First-principles data

Crystal; System; Theory; Remark; Result
amorphous SiO₂ film surface with an areal OH density of 4.1/nm²; "reaction O-H* + Ru(tmm)(CO)3 → O-Ru(CO)3(tmm·H)* (Ru(tmm)(CO)3 = tricarbonyl(trimethylenemethane)ruthenium) at a full inhibitor layer of (tert-butyl)(dimethylamino)dimethylsilane (bound by SiMe2(tBu)(NMe2) + H* → SiC6H15* + C2H7N; 2.1 per nm²), 1.45 nm² surface unit cell, gas-phase pressure of 10 Pa"; transition-state theory on HSE06-D3(BJ)//r2SCAN+rVV10; "not checked against measurements; from a constrained structure, not a true saddle; one patch of a glass that a learned potential made; the product can fall back, so it assumes a further step that takes 1 s; the slab has a lower form; with estimated vibrations"; "base-10 logarithm of the per-site net rate in s⁻¹ at 150 °C, assuming no competing reactions -20.5; base-10 logarithm of the per-site net rate in s⁻¹ at 250 °C, assuming no competing reactions -19.3; base-10 logarithm of the per-site net rate in s⁻¹ at 350 °C, assuming no competing reactions -18.5"
amorphous HfO2 with 6.7 OH per nm²; "reaction Hf(NMe2)4 → HfC8H24N4(H)* (in which the surface's O-H bond parts, with what it took from the surface in brackets; Hf(NMe2)4 = tetrakis(dimethylamido)hafnium), 1.19 nm² cell, gas at 10 Pa"; transition-state theory on optB88-vdW//r2SCAN+rVV10; "r2SCAN+rVV10 missed its lab check on sticking probabilities; from a constrained structure, not a true saddle; includes a rearrangement of the surface; one patch of a glass that a learned potential made; the product can fall back, so it assumes a further step that takes 1 s; with estimated vibrations"; "base-10 logarithm of the per-site net rate in s⁻¹ at 150 °C, assuming no competing reactions 4.1; base-10 logarithm of the per-site net rate in s⁻¹ at 250 °C, assuming no competing reactions 4.1; base-10 logarithm of the per-site net rate in s⁻¹ at 350 °C, assuming no competing reactions 1.2; base-10 logarithm of the per-site net rate in s⁻¹ at 450 °C, assuming no competing reactions -1.8"
Ru(0001) (clean surface); "reaction HfCp(NMe2)3 → C11H22HfN3* + H* (by C-H scission; HfCp(NMe2)3 = (cyclopentadienyl)tris(dimethylamido)hafnium) at a full inhibitor layer of ethanol (bound by EtOH → C2H5O* + ½ H2; 5.7 per nm²), less one molecule per cell,, 1.57 nm² surface unit cell, gas-phase pressure of 10 Pa"; transition-state theory on r2SCAN+rVV10; "not checked against measurements; an unconfirmed saddle; assumes that the H is carried off; the inhibitors move aside, over an unknown barrier; with estimated vibrations"; "base-10 logarithm of the per-site net rate in s⁻¹ at 150 °C, assuming no competing reactions -7.8; base-10 logarithm of the per-site net rate in s⁻¹ at 250 °C, assuming no competing reactions -7.7; base-10 logarithm of the per-site net rate in s⁻¹ at 350 °C, assuming no competing reactions -7.5"
clean (100) surface of TiN; "reaction Ru(tmm)(CO)3 → Ru(tmm)(CO)2* + CO* (Ru(tmm)(CO)3 = tricarbonyl(trimethylenemethane)ruthenium) at a full inhibitor layer of butanal (bound by butanal → C4H7O* + ½ H2; 5.6 per nm²), less one molecule per cell,, 1.78 nm² surface unit cell, gas-phase pressure of 10 Pa"; transition-state theory on rev-vdW-DF2//r2SCAN+rVV10; "not checked against measurements; the product can fall back, so it assumes a further step that takes 1 s; with estimated vibrations"; "base-10 logarithm of the per-site net rate in s⁻¹ at 150 °C, assuming no competing reactions -29.8; base-10 logarithm of the per-site net rate in s⁻¹ at 250 °C, assuming no competing reactions -24.5; base-10 logarithm of the per-site net rate in s⁻¹ at 350 °C, assuming no competing reactions -21.0"
NH₂/NH-terminated amorphous Si₃N₄ (4.3 NH₂/nm², 4.3 NH/nm²); "reaction [C4H8O]* + Ru(tmm)(CO)3 → [C4H8O]Ru(tmm)(CO)2* + CO (Ru(tmm)(CO)3 = tricarbonyl(trimethylenemethane)ruthenium) at a full inhibitor layer of butanal (bound by butanal → C4H8O*; 0.9 per nm²), 1.16 nm² surface unit cell, gas-phase pressure of 10 Pa"; transition-state theory on r2SCAN+rVV10; "not checked against measurements; a spectator ligand has slipped on or left its metal; its edge-sharing tetrahedra may be unusually reactive; one patch of a glass that a learned potential made; the slab has a lower form; with estimated vibrations"; "base-10 logarithm of the per-site net rate in s⁻¹ at 150 °C, assuming no competing reactions -27.9; base-10 logarithm of the per-site net rate in s⁻¹ at 250 °C, assuming no competing reactions -22.6; base-10 logarithm of the per-site net rate in s⁻¹ at 350 °C, assuming no competing reactions -19.0"
amorphous Al₂O₃ film surface with an areal OH density of 7.2/nm²; "reaction C2H2N3* + H2 → triazole + H* at a full inhibitor layer of 1,2,4-triazole (bound by triazole + OH* → C2H2N3* + H2O; 2.7 per nm²), 1.11 nm² surface unit cell, gas-phase pressure of 10 Pa"; transition-state theory on optB88-vdW//r2SCAN+rVV10; "r2SCAN+rVV10 missed its lab check on layers' densities and losses; one patch of a glass that a learned potential made; the slab has a lower form"; "base-10 logarithm of the per-site net rate in s⁻¹ at 150 °C, assuming no competing reactions -28.9; base-10 logarithm of the per-site net rate in s⁻¹ at 250 °C, assuming no competing reactions -22.8; base-10 logarithm of the per-site net rate in s⁻¹ at 350 °C, assuming no competing reactions -18.7; base-10 logarithm of the per-site net rate in s⁻¹ at 450 °C, assuming no competing reactions -15.8"
bare W(110); "reaction [C4H7O]* + Mo(NtBu)2(NMe2)2 → NMe2* + [C4H7O]Mo(NtBu)2(NMe2)* (Mo(NtBu)2(NMe2)2 = bis(tert-butylimido)bis(dimethylamido)molybdenum) at a full inhibitor layer of butanal (bound by butanal → C4H7O* + ½ H2; 4.0 per nm²), less one molecule per cell,, 1.48 nm² cell, gas at 10 Pa"; transition-state theory on rev-vdW-DF2//r2SCAN+rVV10; "not checked against measurements; an unconfirmed saddle; its electronic state is in doubt; the product can fall back, so it assumes a further step that takes 1 s; with estimated vibrations"; "base-10 logarithm of the per-site net rate in s⁻¹ at 150 °C, assuming no competing reactions -20.6; base-10 logarithm of the per-site net rate in s⁻¹ at 250 °C, assuming no competing reactions -18.4; base-10 logarithm of the per-site net rate in s⁻¹ at 350 °C, assuming no competing reactions -18.4"
Mo(110) (clean surface); "reaction Mo(NtBu)2(NMe2)2 → Mo(NtBu)2(NMe2)* + NMe2* (Mo(NtBu)2(NMe2)2 = bis(tert-butylimido)bis(dimethylamido)molybdenum) at a full inhibitor layer of trimethoxy(propyl)silane (bound by Si(nPr)(OMe)3 → SiC5H13O2* + CH2O* + ½ H2; 2.0 per nm²), 1.54 nm² surface unit cell, gas-phase pressure of 10 Pa"; transition-state theory on rev-vdW-DF2//r2SCAN+rVV10; "not checked against measurements; a product has no bond to the surface, and might desorb; the inhibitors move aside, over an unknown barrier; the product can fall back, so it assumes a further step that takes 1 s; with estimated vibrations"; "base-10 logarithm of the per-site net rate in s⁻¹ at 150 °C, assuming no competing reactions -30.8; base-10 logarithm of the per-site net rate in s⁻¹ at 250 °C, assuming no competing reactions -27.9; base-10 logarithm of the per-site net rate in s⁻¹ at 350 °C, assuming no competing reactions -26.5"
bare Cu(111); "reaction Hf(OiPr)4 → C12H27HfO4* + H* (by C-H scission; Hf(OiPr)4 = tetraisopropoxohafnium) at a full inhibitor layer of aniline (bound by aniline → C6H6N* + ½ H2; 5.4 per nm²), 1.48 nm² cell, gas at 10 Pa"; transition-state theory on r2SCAN+rVV10; "not checked against measurements; a higher saddle may lie on the way; a surface atom is drawn up, over an unknown barrier; an unconfirmed saddle; assumes that the H is carried off; the inhibitors move aside, over an unknown barrier; with estimated vibrations"; "base-10 logarithm of the per-site net rate in s⁻¹ at 150 °C, assuming no competing reactions -26.8; base-10 logarithm of the per-site net rate in s⁻¹ at 250 °C, assuming no competing reactions -22.4; base-10 logarithm of the per-site net rate in s⁻¹ at 350 °C, assuming no competing reactions -19.5"